{"compound": "Mg2HfZr3N6", "space_group": "C2/m", "system": "pair: Mg Zr", "method": "a learned potential, in random cells that it relaxed and DFT didn't", "E_ord (MLIP energies, cells relaxed with the MLIP and not DFT) [meV atom⁻¹]": -14}
{"compound": "Sc₂InAl₅", "space_group": "P4/mmm, #123", "system": "pair: Al In", "method": "a learned potential, in random cells that it relaxed and DFT didn't", "E_ord (MLIP energies, cells relaxed with the MLIP and not DFT) [meV atom⁻¹]": -1}
{"compound": "Li₅Ag₄Sb₃", "space_group": "I-4m2, #119", "system": "pair: Ag Li", "method": "a learned potential, in random cells that it relaxed and DFT didn't", "E_ord (MLIP energies, cells relaxed with the MLIP and not DFT) [meV atom⁻¹]": 30}